Simulation summary

When a (110)-oriented surface of orthorhombic GeSiO4 [C2221] (5.0 Å thick film) is calculated with PBE0@PBE, the calculated electronic band gap is 7.09 eV.

When orthorhombic Zr4HfN5 [Immm] is calculated with PBEsol, the calculated electronic band gap is 0.00 eV.